DFT results

| formula | space group | system | method | remark | result |
|---|---|---|---|---|---|
| amorphous InGaZnO4 cooled from the melt at 270 K/ps | - | O atom (bonded to 1 Ga and 3 Zn; 3.45 Å from the defect) at interstitial H (charge +1; as a hydroxyl; nearest metals In at 2.5 Å, Zn at 2.5 Å, Zn at 2.7 Å, Zn at 2.7 Å and In at 2.7 Å) | r2SCAN | such values missed their lab check; a learned potential made the glass | quadrupole coupling C_Q of ¹⁷O -2.90 MHz; field-gradient asymmetry η 0.28 |
| α-quartz SiO2 | P3221 | As on Si's site next to a vacancy of O, in its lowest form at each charge | HSEsol | the supercell may bias an open shell's anisotropy; not checked against measurements | slope of the formation energy with tensile biaxial strain in the (001) plane (charge 0) 18 meV/%; slope of the formation energy with tensile strain under uniaxial stress along [100] (charge 0, minimum over orientations) 1 meV/%; slope of the formation energy with tensile strain under uniaxial stress along [100] (charge 0, maximum over orientations) 15 meV/% |
| F atom in an interstitial site of the asymmetric 70° (10 -6 -4 1)/(8 -6 -2 -9) GB in hcp Ru | - | site ranked 26 of 79 by stability with a machine-learned interatomic potential (1 = most stable), 0.99 solute atoms/nm² | r2SCAN + Landauer transport | this method missed its lab check on pure metals' clean boundaries; it moved off that site as it relaxed | specific resistance added to the clean boundary's 0.095 fΩ m²; specific resistance 0.855 fΩ m²; mean electron reflection probability (incident from the (10 -6 -4 1) grain) 54.7 %; mean electron reflection probability (incident from the (8 -6 -2 -9) grain) 60.2 %; Landauer conductance per area 0.6717 ×10¹⁵ S/m² |
| isolated slab with 6 metal-atom layers built from bulk P42/nmc HfO2 in the (110) orientation | - | indices for (a, b, c) = (3.6, 3.6, 5.2) Å, substitutional NH on O sites, 2 per 26 Å² on each side | r2SCAN+rVV10 | not checked against measurements; it may have no barrier to the lower form; only metastable | effective coordination number in cation layer 1 (counted from the surface, mean of both faces) 5.3; effective coordination number in cation layer 2 (counted from the surface, mean of both faces) 6.7; effective coordination number in cation layer 3 (counted from the surface, mean of both faces) 6.6 |
| HfNi3 | R-3m | r2SCAN structure | LAK + Boltzmann transport with a constant relaxation time | the same calculation in r2SCAN missed its lab check on Hall coefficients for a constant mean free path; the mean Hall coefficient's sign depends on the scattering that is assumed; so anisotropic that a polycrystal's value can lie far from the mean | ordinary weak-field Hall coefficient at 295 K (negative if electron-like) (field along a) 11.0 ×10⁻¹⁰ m³/C; ordinary weak-field Hall coefficient at 295 K (negative if electron-like) (field along c) 50.0 ×10⁻¹⁰ m³/C; ordinary weak-field Hall coefficient at 295 K (negative if electron-like) (averaged over directions) 24.0 ×10⁻¹⁰ m³/C |
| 2-atom Ru cluster on β-Si3N4(0001) with 6.0 Si-H and 6.0 NH per nm² | - | putative ground state, reactive adsorption included | PBEsol | the same calculation in r2SCAN+rVV10 missed its lab check; it reacts with the surface, and a lower structure may well be missing | binding energy per atom against isolated adatoms (positive if bound) 1.47 eV; energy per atom relative to the bulk metal 3.09 eV; binding energy per atom against free atoms (positive if bound) 4.67 eV |
| diamond cubic Si | Fd-3m | Au on Si's site next to interstitial C, charge 0, spin 3/2, about Cs symmetry | r2SCAN on HSE06 geometries | such values missed their lab check; a state with opposed spins is lower; the ground state is unsure; not corrected for spin contamination; values under 150 MHz may be the supercell's | zero-field splitting D (spin-spin part only) -381 MHz; size of the zero-field splitting E (spin-spin part only) 71 MHz |
| pair of neutral Tc and Pt atoms in vacuum | - | lowest state found, E(AB) − E(A) − E(B) | scalar-relativistic MP2 | not checked against measurements | interaction energy (0.4 Å apart) 7642.9 eV |
| wurtzite-structure AlN alloyed with B at 8.33% cation-site occupancy, B atoms filling entire columns along c | - | Al44B4N48 supercell, zero stress | r2SCAN+rVV10 | - | volume per cation site 19.89 Å³; c/a ratio 1.599; mean internal parameter u 0.3819 |